DFT results

crystal; symmetry; case; method; remark; result
B4PAs2Sb; Cm; (010) surface, 8.5 Å film; DFT (PBEsol); -; calculated smallest direct gap 0.541 eV
Ti4W; P21/m; -; DFT (PBEsol); -; volume per atom 16.2 A^3/atom
CuAgZnZrSe4; C2; -; MN15; doubtful: it includes the strain energy of another functional's geometry; energy of mixing ΔE_mix (reference states: Cu2ZnZrSe4 and Ag2ZnZrSe4, both in space group Fmm2) -0.759 meV/atom
Ca2LaSbO6; P21/c; (001) face, slab thickness = 16.5 Å; HSE06 hybrid DFT; -; "⟨d_NN⟩ 2.077 Å; film thickness measured between the outermost atomic centers 15.75 Å; min. internuclear distance 1.911 Å"
purple plague (AuAl2); -; Mg_Au defect, 1/8 substitution; DFT (PBEsol); -; electronic DOS in a window of about ±0.4 eV centered on the Fermi energy 0.281 states/eV per atom
Sb4SSe3Te2; Cm; Vac_Se× defect (site 2 of 3), supercell size: 30 atoms; HSE06+D3; -; "average outward displacement of the defect's nearest neighbors -0.235 Å; maximum displacement of a host atom from its unrelaxed position 0.385 Å"
Y3Ir; Pnma; (100) face, slab thickness = 10.7 Å; r2SCAN+SOC; doubtful: it includes the strain energy of another functional's geometry; surface energy γ 1.35 J m-2
ScZrTaO6; P42nm; (100) face, slab thickness = 9.6 Å; HISS+SOC; -; calculated smallest direct gap 6.029 eV
ZrNbMn4; P-3m1; -; DFT (PBEsol); -; "electronic DOS in a window of about ±0.4 eV centered on the Fermi energy 1.413 states/eV per atom; degree of spin polarisation around E_F 2.08 %; Voigt–Reuss–Hill shear modulus 57.93 GPa; E_VRH 160.0 GPa; elastic stiffness constant C11 300.5 GPa; elastic stiffness constant C12 201.9 GPa"
post-perovskite MgGeO3; Cmcm; (110) surface, 8.1 Å film; HSE06 hybrid DFT; -; ionisation energy 7.07 eV
LaPt2Zn4; P42/mnm; -; HSE06 hybrid DFT; -; electronic DOS in a window of about ±0.4 eV centered on the Fermi energy 0.319 states/eV per atom
Ba2Ag4InSn3; P-4m2; neutral In-on-Ba antisite, 30-atom cell; DFT (PBEsol); -; electronic DOS in a window of about ±0.4 eV centered on the Fermi energy 0.488 states/eV per atom